{"formula": "tetragonal CoPt5Si3", "sg": "I-4m2", "xc": "PBEsol", "density of states within about 0.2 eV of the Fermi energy [states/eV per atom]": 0.221, "Hill shear modulus [GPa]": 84.72, "aggregate Young's modulus Y (VRH) [GPa]": 226.5, "single-crystal elastic constant C11 [GPa]": 341.1, "single-crystal elastic constant C12 [GPa]": 208.7, "single-crystal elastic constant C13 [GPa]": 147.6}
{"formula": "tetragonal Ca2MgSi2Se7", "sg": "P-421m", "xc": "SevenNet-l3i5 (machine-learned potential)", "volume per atom [Å³/atom]": 28}
{"formula": "ZnWSe4", "sg": "P2/c", "xc": "PET-OMAD-S (machine-learned potential)", "volume per atom [Å³/atom]": 22}
{"formula": "B1 YSe", "xc": "LDA", "density of states within about 0.2 eV of the Fermi energy [states/eV per atom]": 0.460, "mean carrier speed at the Fermi energy [10⁵ m/s]": 9.125}